Simulation summary

compound	system	theory	remark	min. F-Hf bond distance [Å]	longest F–Hf bond length [Å]
fluorinated monoclinic HfO2(-111), with 18.3 F per nm²	surface F atom (bonded to 2 Hf; 3.0 Å below the adsorbate-free surface's top heavy atom) beside intact adsorbed ZrCp(NMe2)3, coverage 0.76 per nm²	r2SCAN+rVV10	the surface is metastable, as it has a lower form; partly dissociated, with a bond stretched by over 18%; a bond of the surface opens	2.05	2.08